According to HSE06@PBE, SnPtS2Se2 (space group P3m1) (ε = +2.4% along [1-100], all other strain components zero) has a theoretical bandgap energy of 0.91 eV. According to DFT-PBE, PdNi2ZnSb4 (space group P2/m) (+3% biaxial strain parallel to (100), zero out-of-plane strain) has a theoretical bandgap energy of 0.00 eV. According to HSEsol, WMoTe4 (space group Pm) has a theoretical bandgap energy of 0.00 eV. According to DFT-HSE06, ZrSnS3Se (space group P3m1) has a theoretical bandgap energy of 1.15 eV.